amorphous In-Ga-Zn-O (In:Ga:Zn = 4:1:1), In atom (bonded to 5 O; 2.26 Å from the defect) at an O vacancy holding one H (charge +1; as H on metal; the missing O was bonded to 4 In; nearest metals In at 2.1 Å, In at 2.2 Å, In at 2.3 Å, In at 2.8 Å and In at 3.8 Å) | HSE06 on r²SCAN geometries (remark: such values missed their lab check, which had only other elements; a learned potential made the glass) | quadrupole coupling C_Q of ¹¹⁵In: 264 MHz
amorphous In-Ga-Zn-O (In:Ga:Zn = 1:1:2), In atom (bonded to 6 O; 2.66 Å from the defect) at interstitial H (charge +1; as a hydroxyl; nearest metals Zn at 2.4 Å, Zn at 2.4 Å, Zn at 2.5 Å, In at 2.7 Å and Zn at 2.8 Å) | LAK on r²SCAN geometries (remark: such values missed their lab check, which had only other elements; a learned potential made the glass; includes a lasting rearrangement of the glass) | quadrupole coupling C_Q of ¹¹⁵In: -248 MHz
amorphous In-Zn-O with In:Zn = 5:1, In atom (bonded to 5 O; 2.50 Å from the defect) at an O vacancy holding two H (charge 0; as two H on metals; the missing O was bonded to 3 In; nearest metals In at 1.8 Å, In at 2.3 Å, In at 2.4 Å, In at 3.1 Å and In at 3.3 Å) | DFT (r2SCAN) (remark: such values missed their lab check, which had only other elements; a learned potential made the glass) | quadrupole coupling C_Q of ¹¹⁵In: -169 MHz | field-gradient asymmetry η: 0.29
amorphous In-Zn-O with In:Zn = 1:3, In atom (bonded to 5 O; 3.58 Å from the defect) at interstitial H (charge +1; as a hydroxyl; nearest metals Zn at 2.3 Å, Zn at 2.4 Å, In at 2.7 Å, Zn at 2.9 Å and Zn at 3.2 Å) | LAK on r²SCAN geometries (remark: such values missed their lab check, which had only other elements; a learned potential made the glass; includes a lasting rearrangement of the glass) | quadrupole coupling C_Q of ¹¹⁵In: 62 MHz